Computed values

Q: What does r2SCAN give for PoAlGaTe4 [I-4]?
A: The cell volume per atom is 33.8 Å3/atom.

Task: estimate the PET-OMat-S (machine-learned potential) result for ordered W0.5Mo0.5Pt [Pmmm].
Answer: cell volume per atom 15.5 Å3/atom

Q: What does PET-OMat-S (machine-learned potential) give for ordered Mg0.5Cd0.5Se [Cm]?
A: The cell volume per atom is 28.4 Å3/atom.

Q: What does rVV10 give for VWSe2Te2 [P3m1]?
A: The cell volume per atom is 23.8 Å3/atom.

Task: estimate the PBEsol result for LaAsO4 [I41/a].
Answer: cell volume per atom 13.1 Å3/atom

Q: What does LDA give for Pb2TeI2 [R-3m]?
A: The cell volume per atom is 36.6 Å3/atom.

Q: What does MACE-MPA-0 (machine-learned potential) give for K2GaScO4 [P2/m]?
A: The cell volume per atom is 13.4 Å3/atom.

Q: What does PBEsol give for InAl2NP2 [I-4m2]?
A: The cell volume per atom is 17.6 Å3/atom.